First-principles data

Cu2NiRu (space group Cm, #8); PET-OMat-S (machine-learned potential); compression modulus 184 GPa